Computed values

With r2SCAN+rVV10, we obtain for a surface Si atom (bonded to 3 N, and to O of the adsorbate; 1.4 Å below the adsorbate-free surface's top heavy atom) beside reacted atomic O (turned into H2NO (with NH2 from the slab, on Si)) on β-Si3N4(0001) with 6.0 NH2 and 6.0 NH per nm² (coverage 0.67 per nm²) (remark: other products may be lower) a shortest Si-N bond distance of 1.69 angstrom, a longest Si-N bond distance of 1.73 angstrom and a Si–O(ads) bond length of 1.67 angstrom.